Simulation summary

Q: What does DFT-r2SCAN give for an O atom (bonded to 1 In and 3 Zn; 3.11 Å from the defect) at an O vacancy (charge +2; the missing O was bonded to 2 In and 2 Zn; nearest metals In at 2.2 Å, Zn at 2.5 Å, Zn at 2.5 Å, Zn at 2.9 Å and Zn at 3.2 Å) in a-InGaZnO (In:Ga:Zn = 5:1:6) (remark: not checked against measurements; a learned potential made the glass; includes a lasting rearrangement of the glass; without the cell's charged background, about 0.2 eV higher per unit of positive charge; with the core hole its sign may differ)?
A: The ΔEB(O 1s, initial state) with respect to the pristine-film O average is -0.17 eV and the initial-state ΔBE(O 1s) vs. the same atom without the defect is 0.09 eV.